First-principles data

Calculations on a vacuum-separated HfO2 (011) slab containing 8 cation planes and constructed from the non-centrosymmetric orthorhombic structure (space group Pca2_1) (polar axis: c, surface substitution: O by NH, 1 per face, cell area: 37 Å²) with HSE06 on r2SCAN+rVV10 geometries (remark: not checked against measurements; includes the effect of the field from its faces' net charge; it may have no barrier to the lower form; only metastable) yield an excess energy per surface area (mean of both faces, relative to the crystal and free NH3 and H2O at 0 K) of 2.143 J/m² and an energy relative to the bulk monoclinic (P21/c) phase and free NH3 and H2O at 0 K of 693.5 meV per cation.
With PBEsol on HSE06 geometries, we obtain for an As vacancy (charge +1; 7.9 Å into the In0.5Ga0.5As from the interface; nearest its centre are In at 2.1 Å, In at 2.1 Å and Ga at 3.0 Å) in a stack of Al2O3 film on a cation-terminated (001) In0.5Ga0.5As substrate (remark: atoms' shifts narrowly missed their lab check; one small model of the interface; the alloy is an ordered stand-in) an initial-state As 3d binding-energy shift caused by the defect (mean over 2 atoms 4.2 Å from the defect's centre, the lower in value of 2 sorts there) of 0.08 eV, an initial-state As 3d binding-energy shift caused by the defect (one atom 4.2 Å from the defect's centre, the higher in value of 2 sorts there) of 0.13 eV, an initial-state As 3d binding-energy shift caused by the defect (one atom 4.3 Å from the defect's centre, the lower in value of 2 sorts there) of 0.16 eV, an initial-state As 3d binding-energy shift caused by the defect (mean over 2 atoms 4.3 Å from the defect's centre, the higher in value of 2 sorts there) of 0.27 eV and an initial-state Ga 2p binding-energy shift caused by the defect (one atom 4.8 Å from the defect's centre) of 0.18 eV.
With DFT (PBEsol), we obtain for polar orthorhombic (Pca21) ZrO2 with Ce on 12.5% of the cation sites ((111) film at 0% biaxial strain, one quasi-random Zr28Ce4O64 cell, single domain, axis 1 the long one and 3 along the polarization as counted from fluorite) (remark: not checked against measurements) a piezoelectric constant e33 of -1.58 C/m², a piezoelectric constant e31 of -1.26 C/m², a piezoelectric constant e32 of -1.59 C/m², a piezoelectric constant e15 of -0.15 C/m² and a piezoelectric constant e24 of 0.79 C/m².
With ωB97M-V//ωB97X-D3(BJ), we obtain for gaseous RhCp(NCMe)⁻ (doublet, anion of: (acetonitrile)(cyclopentadienyl)rhodium) (remark: spin-contaminated) an electronic energy of the quartet relative to the doublet of 0.33 eV.
With HSE06 on r2SCAN geometries, we obtain for a Zn atom (bonded to 4 O; 1.68 Å from the defect) at an O vacancy (charge +2; the missing O was bonded to 3 In and 1 Zn; nearest metals Zn at 1.7 Å, In at 2.6 Å, In at 2.7 Å, In at 2.8 Å and Zn at 3.2 Å) in In-Zn-O in the amorphous phase (In:Zn at. ratio 1:3) (remark: such values missed their lab check; a learned potential made the glass; includes a lasting rearrangement of the glass) a quadrupole coupling C_Q of ⁶⁷Zn of 26.2 MHz.
Calculations on gaseous WF5 (name: tungsten pentafluoride) with ωB97X-D3(BJ) yield a shortest W-F distance (center to ligand) of 1.814 Å, a longest W-F distance (center to ligand) of 1.888 Å, a smallest F-W-F angle of 90 degrees and a largest F-W-F angle of 180 degrees.
With LAK + Boltzmann transport with a constant mean free path, we obtain for Hf2Ni3Si4 (Cmce) (r2SCAN-relaxed structure, a < c < b) (remark: not checked against measurements) a transverse orbital magnetoresistance Δρ/ρ (averaged over three axes, with field times mean free path at 100 T nm) of 1.9 %, a transverse orbital magnetoresistance Δρ/ρ (averaged over three axes, with field times mean free path at 1000 T nm) of 47 %, a longitudinal orbital magnetoresistance Δρ/ρ (averaged over three axes, with field times mean free path at 100 T nm) of 0.70 % and a longitudinal orbital magnetoresistance Δρ/ρ (averaged over three axes, with field times mean free path at 1000 T nm) of 14 %.
Calculations on the Fe_i–H_i pair in diamond cubic Si (total magnetic moment 2 μB for q = +1 and 3 μB for q = 0, metastable configuration at q = +1) with HSE06 hybrid DFT (remark: such values missed their lab check) yield a relaxation energy (charge +1, from the geometry of charge 0) of 0.09 eV, a Huang Rhys factor (charge +1, from the geometry of charge 0) of 4.3, an effective phonon energy (charge +1, along the +1/0 configuration coordinate) of 22 meV, a relaxation energy (charge 0, from the geometry of charge +1) of 0.10 eV, a Huang Rhys factor (charge 0, from the geometry of charge +1) of 4.4 and an effective phonon energy (charge 0, along the +1/0 configuration coordinate) of 22 meV.
With transition-state theory on optB88-vdW//r2SCAN+rVV10, we obtain for the reaction N-H* + MoO2Br2 → N-MoO2Br* + HBr at a full inhibitor layer of acetylacetone (enol) (bound by Hacac + NH2* → C5H7O2* + NH3; 3.4 per nm²) on amorphous Si3N4 with surface densities of 4.3 NH2 and 4.3 NH per nm² (surface cell area 1.16 nm², p = 10 Pa) (remark: not checked against measurements; a higher saddle may lie on the way; an unconfirmed saddle; its edge-sharing tetrahedra may be unusually reactive; one patch of a glass that a learned potential made; other bonds change too; the separated products may be too high; the slab has a lower form; with estimated vibrations) a log10 of the net rate per site in s⁻¹, ignoring competing reactions (250 °C) of -13.9, a log10 of the net rate per site in s⁻¹, ignoring competing reactions (400 °C) of -10.9 and a log10 of the net rate per site in s⁻¹, ignoring competing reactions (550 °C) of -8.9.
Calculations on tetragonal (P42/nmc) ZrO2 with uncompensated O vacancies on 3.12% of the O sites (fully relaxed Zr32O62 supercell) with r2SCAN+rVV10 yield an effective coordination number of Zr of 6.5, a mean bond length of Zr of 2.156 Å, an effective coordination number of O of 3.4 and a mean bond length of O of 2.155 Å.
With ωB97M-V/SMD//B3LYP-D4 with 12 explicit outer waters, we obtain for [Co(C2O4)(H2O)4] = [Co(C2O4)(OH)(H2O)3]⁻ + H⁺ in aqueous solution (ligand, in any protonation state: oxalate) (remark: this method missed its lab check; the method's mean absolute error on like measurements is 1.6 log units) a pKa at 25 °C of 11.5 and a standard Gibbs energy of reaction at 25 °C of 65.8 kJ/mol.
With RPBE + defect scattering theory, we obtain for Ta_Si in CoSi2 (Fm-3m) (remark: not checked against measurements) a residual resistivity in the dilute limit of 10.7 μΩ cm per at.%.
Calculations on the gas-phase reaction B(OEt)3 → BH(OEt)2 + MeCHO with PBE0-D3(BJ) (remark: not checked against measurements) yield an activation enthalpy at 298 K (one step) of 278.3 kJ/mol and an activation entropy at 298 K and 1 bar (one step) of 10 J/(mol K).
With transition-state theory on r2SCAN+rVV10 (no better than guessing on published processes), we obtain for the initial uptake of MoCl5 after the inhibitor hexafluoroacetylacetone (enol) (100 Pa; a full layer wherever it stays) on bare TiN(100) vs. amorphous SiO2 (4.1 OH nm⁻²) (10 Pa precursor partial pressure) (remark: this method missed its lab check on sticking probabilities; first steps on ideal surfaces, not a film's selectivity; one patch of a glass that a learned potential made; the limits are for a further step that takes 1 s or no time; the slab has a lower form; this approach missed its lab check on selectivity; uptake on SiO2 may be too low; uptake on TiN(100) may be too low) a lower limit of log10 of the uptake rate on TiN(100) over that on SiO2 (250 °C) of -28.7, a lower limit of log10 of the uptake rate on TiN(100) over that on SiO2 (400 °C) of -22.7, a lower limit of log10 of the uptake rate on TiN(100) over that on SiO2 (550 °C) of -18.9, a upper limit of log10 of the uptake rate on TiN(100) over that on SiO2 (250 °C) of -6.2, a upper limit of log10 of the uptake rate on TiN(100) over that on SiO2 (400 °C) of -5.2 and a upper limit of log10 of the uptake rate on TiN(100) over that on SiO2 (550 °C) of -4.6.
With DFT (PBEsol), we obtain for Sn_Cu in theta-CuAl2 (I4/mcm) (remark: not checked against measurements) a lowest principal value of the elastic dipole (positive if it expands the crystal) of 11.3 eV, a middle principal value of the elastic dipole (positive if it expands the crystal) of 11.3 eV and a highest principal value of the elastic dipole (positive if it expands the crystal) of 16.6 eV.
With PBEsol + transition-state theory with r2SCAN vibrations, we obtain for Al3Ni (Pnma) (no deviation from stoichiometry) (remark: the same calculation in r2SCAN missed its lab check on diffusion in compounds; leaves out a mechanism that could be faster; a lower path may exist) a Arrhenius activation energy at 300 °C of the net-transport (not tracer) diffusivity of Al (along a) of 2.14 eV, a log10 of the net-transport (not tracer) diffusivity of Al in cm²/s at 100 °C (along a) of -30.1, a log10 of the net-transport (not tracer) diffusivity of Al in cm²/s at 300 °C (along a) of -20.1 and a log10 of the net-transport (not tracer) diffusivity of Al in cm²/s at 400 °C (along a) of -17.3.